| Crystal | Theory | Valence offset (film less substrate) [eV] | Conduction offset (film less substrate) [eV] |
|---|---|---|---|
| Si(100) [Fd3̄m] covered by Cu₂SiS₃(010) [Cc] | r2SCAN+rVV10 with HSE06 band edges | -0.261 | 1.13 |
| Pmmn CrSBr(001) on Fm-3m CaO(100) | r2SCAN+rVV10 with HSE06 band edges | -0.925 | -4.50 |
| I4/mcm Ba3SiO5(001) on R-3c Ga2O3(01-12) | r2SCAN+rVV10 with HSE06 band edges | 2.15 | 2.45 |
| AlF₃(0001) [R3̄c] covered by Y₆WO₁₂(101̄1) [R3̄] | r2SCAN+rVV10 with HSE06 band edges | 4.42 | -1.91 |
| BaSnO₃(110) [Pm3̄m] covered by Tl₂PtCl₆(110) [Fm3̄m] | r2SCAN+rVV10 with HSE06 band edges | 0.149 | 0.126 |
| R-3m TlSbTe2(0001) on P43212 SiO2(100) | r2SCAN+rVV10 with HSE06 band edges | 3.97 | -3.50 |
| Ca₄Sb₂O(001) [I4/mmm] covered by MgCN₂(011̄2) [R3̄m] | r2SCAN+rVV10 with HSE06 band edges | -2.99 | 0.674 |
| PbS(100) [Fm3̄m] covered by CaSe(100) [Fm3̄m] | r2SCAN+rVV10 with HSE06 band edges | -0.950 | 1.45 |
| InP(110) [F4̄3m] covered by ZnWO₄(110) [P2/c] | r2SCAN+rVV10 with HSE06 band edges | -3.00 | -0.0379 |
| R-3m B6As(10-11) on Imma Zn2SnO4(100) [spinel (110)] | r2SCAN+rVV10 with HSE06 band edges | 1.17 | 1.75 |
| BaTiF₆(101̄0) [R3̄m] covered by CsCuO(100) [Cmcm] | r2SCAN+rVV10 with HSE06 band edges | 5.83 | 1.38 |
| La₂O₃(0001) [P3̄m1] covered by Ag₂O(100) [Pn3̄m] | r2SCAN+rVV10 with HSE06 band edges | 0.247 | -4.00 |
| Si(100) [Fd3̄m] covered by SrBr₂(001) [P4/n] | r2SCAN+rVV10 with HSE06 band edges | -2.98 | 1.41 |
| P-3m1 La2O3(0001) on C2/c LaNbO4(22-1) | r2SCAN+rVV10 with HSE06 band edges | 0.538 | 0.551 |
| K₂SnCl₆(110) [Fm3̄m] covered by Sc₂O₃(110) [Ia3̄], fit 2 | r2SCAN+rVV10 with HSE06 band edges | 1.56 | 3.55 |
| P63mc CdS(10-10) on R-3m CaGa2As2(11-20) | r2SCAN+rVV10 with HSE06 band edges | -2.61 | -0.819 |
| Al₂O₃(100) [C2/m] covered by Sr₂NI(0001) [R3̄m] | r2SCAN+rVV10 with HSE06 band edges | 1.78 | -2.06 |
| MgTe₂(100) [Pa3̄] covered by ZrO₂(001) [P4₂/nmc] | r2SCAN+rVV10 with HSE06 band edges | -3.78 | 0.170 |
| Fm-3m MgO(100) on P-4m2 CdZnTe2(001) [zincblende (100)] | r2SCAN+rVV10 with HSE06 band edges | -2.24 | 2.92 |
| AlSb(111)B [F4̄3m] covered by Mg₄Ta₂O₉(0001) [P3̄c1] | r2SCAN+rVV10 with HSE06 band edges | -4.35 | -0.0209 |
| C2/m Al2O3(100) on P63/mmc K3As(10-11) | r2SCAN+rVV10 with HSE06 band edges | -4.12 | 1.79 |
| Cu₂CdGeS₄(010) [Pmn2₁] covered by LiO(101̄0) [P6₃/mmc] | r2SCAN+rVV10 with HSE06 band edges | 0.675 | 3.34 |
| Pm-3m CsPbBr3(110) on P63/mmc WSe2(0001) | r2SCAN+rVV10 with HSE06 band edges | -0.118 | -0.511 |
| NaI(110) [Fm3̄m] covered by YPtSb(110) [F4̄3m], fit 3 | r2SCAN+rVV10 with HSE06 band edges | 3.49 | -0.339 |